Calculated properties

AgCu$_{2}$GaO$_{4}$ in I$\bar{4}$2m by HSE → computed band gap E$_{g}$ 2.00 eV
GaRh$_{2}$Ti in P4/mmm by r²SCAN → density of states within about 0.2 eV of the Fermi energy 0.594 states/eV per atom, mean Fermi velocity ⟨v$_{F}$⟩ 4.191 10⁵ m/s, isotropically averaged Drude plasma energy 5.000 eV, bare in-plane plasma frequency ω$_{p}$,ab 4.261 eV, ħω_p,c 6.219 eV, product of resistivity and electron mean free path, averaged over directions 10.73 10⁻¹⁶ Ω m²